Calculated properties

When the Ge–H bond-breaking reaction between HF and the GeH(GeH3)2–H cluster model of Ge in water (no further explicit waters, etchant at 1 mol/L, direct path with no adduct) is calculated with r2SCAN-D4/SMD//B3LYP-D4 (remark: this method missed its lab check; the change with temperature is unreliable; ωB97M-V's barriers for Ge and SiGe are far above those from measured etch rates), the per-bond log10 TST rate (rate in s⁻¹) for 1 M etchant at T = 80 °C is -12.0.
We ran PBE0-D3(BJ)/SMD//B3LYP-D4 on aqueous-phase Si–C scission by HF2⁻ in the Si(CH2SiH3)(OH)2-CH2SiH3 cluster model of SiC or SiCO (3 extra explicit H2O, [etchant] = 1 M, associative pathway) (remark: this method missed its lab check; the change with temperature is unreliable) and found that its per-bond log10 TST rate (rate in s⁻¹) for 1 M etchant at T = 80 °C is -10.7.
When the aqueous cleavage of the Si-O bond of Si(OH)2(O⁻)-OSiH3 (a cluster model of SiO2 in an alkali) by HF2⁻ (3 extra explicit H2O, [etchant] = 1 M, associative pathway) is calculated with ωB97M-V/C-PCM//B3LYP-D4 (remark: this method missed its lab check; the change with temperature is unreliable; continuum solvation is poor at so high a charge), the per-bond log10 TST rate (rate in s⁻¹) for 1 M etchant at T = 80 °C is 4.2.
When H3O⁺-promoted Si–N hydrolysis of the hydrogen-rich nitride or polysilazane cluster model SiH(NH2)2-NHSiH3 in water (3 extra explicit H2O, [etchant] = 1 M, associative pathway) is calculated with ωB97M-V/C-PCM//B3LYP-D4 (remark: this method missed its lab check; the change with temperature is unreliable; probably overstates the barrier, as another protonated group would leave first; another path, with a much lower barrier, may be taken instead; ωB97M-V's Si-N barriers are far below those from measured etch rates), the per-bond log10 TST rate (rate in s⁻¹) for 1 M etchant at T = 80 °C is 2.9 and the per-bond log10 TST rate (rate in s⁻¹) for 1 M etchant at T = 160 °C is 4.5.
We ran LC-ωPBE-D3(BJ)/SMD//B3LYP-D4 on the aqueous cleavage of the Si-Si bond of SiH3-SiH3 (a cluster model of silicon) by HF with HCl (3 additional explicit water molecules, 1 M preassociated etchant, direct pathway without adduct formation) (remark: this method missed its lab check; the change with temperature is unreliable) and found that its log10 of the per-bond transition state theory rate in s⁻¹ at 80 °C with 1 M preformed etchant complex is -6.5.
We ran r2SCAN-D4/SMD//B3LYP-D4 on the aqueous-phase scission of the Si-O linkage by H3PO4 in the Si(CH3)2(OH)-OSiH3 cluster representing a low-κ SiCOH dielectric (direct mechanism with no adduct intermediate, 3 additional explicit waters, etchant concentration 1 mol/L) (remark: this method missed its lab check; the change with temperature is unreliable) and found that its per-bond log10 TST rate (rate in s⁻¹) for 1 M etchant at T = 80 °C is -2.2 and its per-bond log10 TST rate (rate in s⁻¹) for 1 M etchant at T = 160 °C is -1.4.
We ran r2SCAN-D4/SMD//B3LYP-D4 on H3PO4-mediated B–O bond hydrolysis in B(OH)2–OB(OH)2 (B2O3 cluster model) in water (3 extra explicit H2O, [etchant] = 1 M, associative pathway) (remark: this method missed its lab check; the change with temperature is unreliable) and found that its per-bond log10 TST rate (rate in s⁻¹) for 1 M etchant at T = 80 °C is 5.6 and its per-bond log10 TST rate (rate in s⁻¹) for 1 M etchant at T = 160 °C is 5.1.
We ran LC-ωPBE-D3(BJ)/SMD//B3LYP-D4 on aqueous-phase rupture of the W–O linkage in WO2(OH)-OWO2OH, a cluster mimicking WO3, by HF2⁻ in the presence of NH4⁺ (pathway with the new ligand coordinating to the metal first, 3 additional explicit waters, preformed etchant complex at 1 mol/L) (remark: this method missed its lab check; the change with temperature is unreliable; the metal has fewer neighbors than in many solids, so may react far more easily than its film; the metal may hold too few waters; ωB97M-V's barriers on metals are below measured ones; forms with a further bridge, which can be much lower, were left out) and found that its log10 of the per-bond transition state theory rate in s⁻¹ at 80 °C with 1 M preformed etchant complex is 5.6.